monoclinic Ca2PtAg intermetallic [No. 11], (1 0 0) slab by r2SCAN meta-GGA => work function φ 2.6 eV
Rb2SnAs2O6 [R-3m] by r²SCAN+rVV10 => calculated density 5.08 g/cm^3, formation energy with respect to competing phases -8 meV atom⁻¹, atomization energy per atom 4.34 eV/atom
A15 Nb3Sn [Pm-3n] by r2SCAN meta-GGA => calculated density 8.84 g/cm^3, formation energy with respect to competing phases -69 meV atom⁻¹, atomization energy per atom 5.87 eV/atom, N(EF) 1.38 per eV per atom; vs lab value: density 8.95 g/cm³ (Cr3Si type)
monoclinic ordered Mg0.75Cd0.25O [No. 8] by HSE06 hybrid DFT => E_f -2.3 eV/atom
rhombohedral Hf4CN3 [No. 166], (01-18) slab by r2SCAN meta-GGA => surface energy 1.7 J m-2
CaNdAl3O7 [Cmm2] by r²SCAN, quasi-harmonic to first order => mean linear thermal expansion coefficient at room temperature from r2SCAN 7.5 ×10⁻⁶ K⁻¹, average linear thermal expansion coefficient from 300 to 1000 K calculated with r2SCAN 8.9 ×10⁻⁶ K⁻¹, average Grüneisen parameter at room temperature (r2SCAN) 1.17, r2SCAN thermal pressure coefficient at room temperature 2.65 MPa/K
Cu4SnGe [Cmcm] by DFT (PBEsol) => volume per atom 14 Å3/atom
tetragonal ordered ZnTe0.5Se0.5 [No. 115] by HSE06 hybrid DFT => calculated minimum direct band gap 1.99 eV; vs lab value: ZnTe0.5Se0.5 (alloy, F-43m): band gap 2.3 eV
orthorhombic Freon 13 [No. 36] by rev-vdW-DF2 => magnetic moment 0.0 μB/atom
Ra2MnS3 [Pnma] by HSE06 hybrid DFT => calculated minimum direct band gap 2.96 eV, calculated Eg (with SOC) 2.96 eV
tetragonal dipotassium pentafluoroaluminate [No. 123] by r²SCAN+rVV10 => max. AOFM for longitudinal acoustic waves 2.23 10⁻¹⁵ s³/kg, maximum Brillouin figure of merit n⁷p²/(ρv) 45.9 10⁻⁹ m² s/kg, pressure dependence of the mean index of refraction d⟨n⟩/dP 8.60 10⁻³ per GPa, maximum stress-optic constant C 2.25 per TPa
Y4Mg3Sn [R-3m] by r2SCAN meta-GGA => calculated density 4.22 g/cm^3, formation energy with respect to competing phases 45 meV atom⁻¹, atomization energy per atom 3.43 eV/atom, N(EF) 0.64 per eV per atom